Calculated properties

vdW-DF2 run on SiH(NMe2)3 adsorbed on Ir(111), with a quarter layer of O in fcc hollows (2×2), coverage 0.98 per nm², intact (remark: at best metastable, as a reacted form is lower in r2SCAN+rVV10) finished: shortest H-Ir bond length between adsorbate and surface = 1.81 Å